Calculated properties

- Ag6CaIn2Sr3 (Pm, No. 6): GAM formation energy from the elements -0.09 eV/atom
- Cd3Hg2S4Se (R3m, No. 160), +2% isotropic strain within the (0001) plane: HISS mean atomic volume 26.4 Å³/atom
- Nb3Pd2 (I4/mmm, No. 139), +3% isotropic strain within the (001) plane: DFT-LDA electronic density of states near the Fermi level (within about 0.2 eV) 0.907 states/eV per atom
- AuNb3 (Pm-3n, No. 223), +3% isotropic strain within the (111) plane: HISS (remark: without LO-TO splitting) top zone-centre optical mode 257 cm^-1